DFT results

GGA-PBE gives trigonal Al₆AsNSb₄ (P3m1) a N(E) within ~0.4 eV of E_F of 0.121 states/eV per atom.

GGA-PBEsol predicts that a neutral H monovacancy in epsilon-HfH₂ (I4/mmm) (48-atom simulation cell) has a N(E) within ~0.4 eV of E_F of 0.198 states/eV per atom.

r2SCAN+D3(BJ) predicts that a neutral W monovacancy in trigonal tungsten nitride WN (P3m1) (36-atom simulation cell) has a N(E) within ~0.4 eV of E_F of 0.536 states/eV per atom.

r²SCAN gives monoclinic gold chromium gallium oxide AuCr₂GaO₄ (C2/m) (ε_biaxial = -1%, strain plane (001) in the ordered-cell basis) (remark: not the ground state) a N(E) within ~0.4 eV of E_F of 0.127 states/eV per atom, a spin polarization near E_F of 19.37 % and a maximum site-projected spin moment of 2.362 μB.

LAK gives neutral antisite Ti on the Ta sublattice in orthorhombic tantalum titanium silicide TaTi₃Si₄ (Pmmm) (32-atom simulation cell) a N(E) within ~0.4 eV of E_F of 0.525 states/eV per atom.

LAK predicts that orthorhombic Fe-W-Co-Ni compound FeWCoNi (Cmme) has a N(E) within ~0.4 eV of E_F of 0.536 states/eV per atom, a spin polarization near E_F of -30.40 % and a maximum site-projected spin moment of 2.589 μB.

LDA gives a substitutional Si impurity at the As site in tetragonal calcium nickel arsenide CaNi₂As₂ (I4/mmm) (1 of 10 replaced) a N(E) within ~0.4 eV of E_F of 0.561 states/eV per atom.

PBEsol+D3(BJ) gives cubic Li-Mg-Pb compound Li₂MgPb (Fm-3m) (remark: doubtful) a N(E) within ~0.4 eV of E_F of 0.224 states/eV per atom.

TPSS gives a neutral N monovacancy (next to 3 V and 3 Zr) in trigonal zirconium titanium vanadium nitride ZrTiVN₃ (P3m1) (24-atom simulation cell) a N(E) within ~0.4 eV of E_F of 0.496 states/eV per atom.

rSCAN gives tetragonal Mo₂W₃Ge₄Si₆ (I4mm) a N(E) within ~0.4 eV of E_F of 0.149 states/eV per atom.

GGA-PBE predicts that a neutral Ge monovacancy in orthorhombic tin germanide SnGe (Pmma) (32-atom simulation cell) has a N(E) within ~0.4 eV of E_F of 0.312 states/eV per atom.

GGA-PBEsol gives Fe substituting for Ni (next to 1 Ge, 6 Ni and 6 Si) in Ni4GeSi3 (R3) (6.25% Fe) a N(E) within ~0.4 eV of E_F of 0.386 states/eV per atom.

GGA-PBEsol gives SrAg4PSb (R3m) a N(E) within ~0.4 eV of E_F of 0.157 states/eV per atom.

AM05 predicts that O substituting for C in HfZrC2 (R-3m) (1 in 14) has a N(E) within ~0.4 eV of E_F of 0.159 states/eV per atom.

optB88-vdW predicts that tetragonal In₂SbBi (P4mm) has a N(E) within ~0.4 eV of E_F of 0.386 states/eV per atom.

LAK gives a neutral Ta monovacancy in hexagonal tantalum niobium nitride TaNb₂N₃ (P-6m2) (24-atom simulation cell) a N(E) within ~0.4 eV of E_F of 0.214 states/eV per atom.

GGA-PBEsol predicts that a substitutional Cu impurity at the Ru site in tetragonal Nb-Ru-Al compound NbRuAl₂ (I-4m2) (1 of 8 replaced) has a N(E) within ~0.4 eV of E_F of 0.551 states/eV per atom.

GGA-PBE predicts that neutral B at an interstitial site in monoclinic Cu-Al compound Cu₃Al₄ (C2/m) (35-atom simulation cell) has a N(E) within ~0.4 eV of E_F of 0.321 states/eV per atom.

r2SCAN+D3(BJ) predicts that neutral antisite Bi on the Se sublattice (3-fold site) in rhombohedral bismuth selenide Bi₃Se₄ (R-3m) (28-atom simulation cell) has a N(E) within ~0.4 eV of E_F of 0.269 states/eV per atom.

SCAN gives orthorhombic hafnium niobium tantalum carbide Hf₂NbTa₂C₅ (Imm2) a N(E) within ~0.4 eV of E_F of 0.272 states/eV per atom.

GGA-PBE gives neutral interstitial As in lautite (CuAsS) (Pnma) (24-atom simulation cell) a N(E) within ~0.4 eV of E_F of 0.162 states/eV per atom.

GGA-PBEsol gives tetragonal Mn₂Na₂AsSb (P4mm) (remark: not the ground state) a N(E) within ~0.4 eV of E_F of 0.643 states/eV per atom, a spin polarization near E_F of -12.34 % and a maximum site-projected spin moment of 2.102 μB.

WC predicts that orthorhombic titanium tantalum molybdenum silicide TiTa₂MoSi₈ (Pmm2) has a N(E) within ~0.4 eV of E_F of 0.452 states/eV per atom.

GGA-PBE gives a substitutional Se impurity at the N site (next to 2 Hf and 4 Ti) in tetragonal TiHf₃C₂N₂ (P4mm) (1 of 8 replaced) a N(E) within ~0.4 eV of E_F of 0.212 states/eV per atom.

GGA-PBEsol gives trigonal Si₂CGe (P3m1) a N(E) within ~0.4 eV of E_F of 0.197 states/eV per atom.

PBEsol+D3(BJ) gives monoclinic P₂SeS₂ (Cm) (remark: doubtful) a N(E) within ~0.4 eV of E_F of 0.097 states/eV per atom.

LDA predicts that a neutral Nb monovacancy in lacunar spinel Nb₄GaSe₈ (26-atom simulation cell) has a N(E) within ~0.4 eV of E_F of 0.539 states/eV per atom.

r²SCAN gives CoPt3Si4 (Pm) a N(E) within ~0.4 eV of E_F of 0.242 states/eV per atom.

LDA gives trigonal titanium tin selenide Ti₃SnSe₈ (P-3m1) a N(E) within ~0.4 eV of E_F of 0.381 states/eV per atom.

rSCAN gives a substitutional Hf impurity at the Ti site (site 1 of 2) in tetragonal Ti-Ta-Nb-Ru compound Ti₂TaNbRu₄ (P4/mmm) (dopant: Hf, 25%) (remark: doubtful) a N(E) within ~0.4 eV of E_F of 0.778 states/eV per atom.

PBE+D3(BJ) predicts that V substituting for Ta in TaWS4 (P-6m2) (1 in 4) has a N(E) within ~0.4 eV of E_F of 0.316 states/eV per atom, a spin polarization near E_F of -6.86 %, a total spin moment per cell of 1.483 μB and a maximum site-projected spin moment of 0.827 μB.

revPBE predicts that Ta substituting for Zr in ZrTiSi2 (P21/m) (25% Ta) has a N(E) within ~0.4 eV of E_F of 0.370 states/eV per atom.